Calculated properties

We ran r2SCAN meta-GGA on hexagonal Al3Ga2Sr2Ba (P63/mmc, No. 194) and found that its NN Ga–Al separation is 2.68 Å, its NN Sr–Ga separation is 3.32 Å and its NN Ba–Ga separation is 3.69 Å.
When orthorhombic RhSc3 (Immm, No. 71) is calculated with r2SCAN meta-GGA, the NN Sc–Rh separation is 2.64 Å.
We ran r2SCAN+U on cubic ZrMnRa2O6 (Fm-3m, No. 225) and found that its NN Mn–O separation is 1.97 Å, its NN Zr–O separation is 2.13 Å and its NN Ra–O separation is 2.90 Å.
We ran r2SCAN meta-GGA on orthorhombic Co2CaSiC (Cmcm, No. 63) and found that its NN Co–C separation is 1.72 Å, its NN Co–Si separation is 2.33 Å and its NN Ca–C separation is 2.57 Å.